Calculated properties

When [Sr(C$_4$H$_5$O$_6$)(H$_2$O)$_7$]⁺ dissolved in water (dodecahedral, singlet, ligand bound by 1 carboxyl O, protonated at alcohol O ×2 and carboxyl O; ligand, in any protonation state: L-tartrate) is calculated with ωB97M-V/SMD//B3LYP-D4 with no outer waters, the Wiberg bond order from Sr to the ligand's carboxyl O is 0.06, the lowest Wiberg bond order from Sr to water is 0.04 and the highest Wiberg bond order from Sr to water is 0.05.